DFT results

r²SCAN gives an O atom (bonded to 1 In, 1 Ga and 2 Zn; 3.21 Å from the defect) at an O vacancy holding one H (charge -1; as H on metal; the missing O was bonded to 1 In and 2 Ga; nearest metals Ga at 1.5 Å, Zn at 1.6 Å, Zn at 2.3 Å, Ga at 2.5 Å and Ga at 3.0 Å) in amorphous-phase InGaZnO$_{4}$ (remark: such values missed their lab check; a learned potential made the glass; metals trap two of the electrons, and in HSE06 such forms are almost never as stable as charge +1) an oxygen-17 quadrupolar coupling C_Q of -1.58 MHz and an EFG asymmetry parameter η of 0.15.